Simulation summary

* gaseous NbF5(SMe2), name: (dimethyl sulfide)pentafluoroniobium: ωB97M-V//ωB97X-D3(BJ) Nb(4d) character of the attached electron's orbital at the anion's equilibrium geometry 70 %, F(2p) character of the attached electron's orbital at the anion's equilibrium geometry 19 %, proportion of the added electron's orbital lying outside the occupied shells of the free atoms at the optimized anion geometry 9 %, √⟨r²⟩ of the excess-electron orbital at the anion's equilibrium structure 1.4 Å